Simulation summary

optB88-vdW gives a (010)-oriented surface of Au$_{4}$Pd$_{3}$ in Immm (t$_{film}$ = 3.9 Å) a work function Φ of 5.57 eV.
vdW-DF-cx gives a (10$\bar{1}$0)-oriented surface of In$_{3}$Pd$_{2}$Ca$_{3}$Ge in P$\bar{6}$2m (t$_{film}$ = 19.7 Å) a work function Φ of 2.55 eV.
rev-vdW-DF2 gives a (10$\bar{1}$1)-oriented surface of Ag$_{2}$Ti in P6/mmm (t$_{film}$ = 6.7 Å) a work function Φ of 4.64 eV.
hybrid DFT (HSE06) gives the (100) surface of Au8Ga3Sn2 in C2/m (13.4 Å film) a work function Φ of 4.42 eV.
DFT (PBEsol) predicts that the (100) surface of CaRu2GeAs in I4mm (8.4 Å film) has a work function Φ of 4.28 eV.
DFT (PBEsol) predicts that a (001)-oriented surface of Nb$_{2}$TiSi$_{6}$ in C222 (t$_{film}$ = 19.7 Å) has a work function Φ of 4.06 eV.
DFT (r2SCAN) gives a (010)-oriented surface of CuNi$_{3}$ in C2/m (t$_{film}$ = 3.7 Å) a work function Φ of 4.35 eV.
DFT (PBEsol) predicts that a (100)-oriented surface of GaPdRhBa$_{2}$ in P4/nmm (t$_{film}$ = 8.9 Å) has a work function Φ of 2.74 eV.
DFT (r2SCAN) predicts that a (100)-oriented film of IrLaGeN (thickness ≈ 10 Å, indices referred to the ordered cell) has a work function Φ of 3.31 eV.
HSEsol gives a (001)-oriented surface of InZn$_{5}$Zr$_{6}$ in Immm (t$_{film}$ = 19.6 Å) a work function Φ of 4.05 eV.
hybrid DFT (HSE06) predicts that a (11$\bar{2}$0)-oriented surface of BiIn$_{5}$Ag$_{2}$Ni$_{2}$ in P3m1 (t$_{film}$ = 9.0 Å) has a work function Φ of 4.02 eV.
hybrid DFT (HSE06) gives a (11$\bar{2}$0)-oriented surface of ZrHfCS in R3m (t$_{film}$ = 6.7 Å) a work function Φ of 3.46 eV.
optB88-vdW predicts that a (110)-oriented surface of V$_{3}$C in Cmcm (t$_{film}$ = 8.4 Å) has a work function Φ of 3.41 eV.
r2SCAN+SOC gives a two-dimensional (2D) nanosheet of Mo$_{4}$NbSSe$_{9}$ (remark: doubtful) a work function Φ of 5.58 eV.
vdW-DF predicts that the (11-20) surface of FeIr2Pd in R-3m (8.1 Å film) has a work function Φ of 4.40 eV.
hybrid DFT (HSE06) gives a (010)-oriented surface of Al$_{5}$Ni$_{2}$Co$_{2}$Ru in Amm2 (t$_{film}$ = 4.0 Å) (remark: doubtful) a work function Φ of 4.54 eV.
DFT (PBEsol) predicts that a (100)-oriented surface of Ir$_{5}$Ru in Cmmm (t$_{film}$ = 5.7 Å) has a work function Φ of 5.38 eV.
DFT (PBEsol) predicts that a (100)-oriented surface of CuAgF$_{3}$ in Pnma (t$_{film}$ = 5.5 Å) (remark: doubtful) has a work function Φ of 6.24 eV.
HSE12 predicts that a (101)-oriented film of Bi$_{2}$PdLa (thickness ≈ 8 Å, indices referred to the ordered cell) has a work function Φ of 4.29 eV.
hybrid DFT (HSE06) predicts that a (11$\bar{2}$0)-oriented surface of PtRh$_{2}$Ir in R$\bar{3}$m (t$_{film}$ = 4.1 Å) has a work function Φ of 4.54 eV.
DFT (r2SCAN) gives a neutral iodine antisite on the copper site ($\mathrm{I_{Cu}}$) in a sheet of CuI (36-atom simulation cell) (remark: doubtful: a label or description may not fit the structure that was computed) a work function Φ of 5.10 eV.
r2SCAN+SOC gives the (110) surface of PdPt3Ge2 in Pmc21 (9.9 Å film) a work function Φ of 4.87 eV.
DFT (r2SCAN) predicts that a (10$\bar{1}$1)-oriented film of Zr$_{2}$Mg (roughly 14 Å in thickness, outermost Mg sites occupied by Cd) has a work function Φ of 3.87 eV.
DFT (r2SCAN) gives a (10$\bar{1}$1)-oriented surface of Al$_{2}$ScSi$_{2}$ in P$\bar{3}$m1 (t$_{film}$ = 9.3 Å) a work function Φ of 3.67 eV.
DFT (PBEsol) predicts that a (100)-oriented surface of InAg$_{2}$Au$_{3}$ in Pmmn (t$_{film}$ = 9.6 Å) has a work function Φ of 4.87 eV.
DFT (PBEsol) gives a (010) film of TaRu (about 10 Å thick, with Co for the outermost Ru) a work function Φ of 5.02 eV.
r2SCAN+SOC predicts that the (100) surface of BaIr2GaSn in P4/nmm (6.6 Å film) has a work function Φ of 3.56 eV.
hybrid DFT (HSE06) gives a (110)-oriented film of Ga$_{2}$ZnY$_{3}$ (roughly 10 Å in thickness, outermost Ga sites occupied by Sn) a work function Φ of 3.88 eV.
HISS gives a (100)-oriented surface of Be$_{4}$B in P4/nmm (t$_{film}$ = 5.0 Å) a work function Φ of 4.70 eV.
hybrid DFT (HSE06) gives a (110)-oriented surface of RhNb$_{4}$Ta$_{3}$ in P4/mmm (t$_{film}$ = 9.2 Å) a work function Φ of 4.61 eV.
DFT (LDA) gives a two-dimensional (2D) nanosheet of MnTiS$_{4}$ in P2/m (2-layer) a work function Φ of 6.09 eV.
hybrid DFT (HSE06) predicts that a (11$\bar{2}$0)-oriented surface of Zn$_{2}$Zr$_{3}$La$_{2}$ in R3m (t$_{film}$ = 7.6 Å) has a work function Φ of 3.35 eV.